{"compound": "HfSn3O8", "space_group": "No. 166", "method": "DFT-r2SCAN", "remark": "doubtful: it includes the strain energy of another functional's geometry", "formation energy per atom [eV per atom]": -2.12}
{"compound": "ordered HgBr0.5I0.5", "space_group": "No. 107", "method": "DFT-PBEsol", "formation energy per atom [eV per atom]": -0.45}
{"compound": "ordered InSe0.5S0.5", "space_group": "No. 164", "method": "PBE+D2", "remark": "doubtful: it includes the strain energy of another functional's geometry", "formation energy per atom [eV per atom]": -0.34}
{"compound": "CdSn5O6", "space_group": "No. 8", "method": "WC", "remark": "doubtful: it includes the strain energy of another functional's geometry", "formation energy per atom [eV per atom]": -1.24}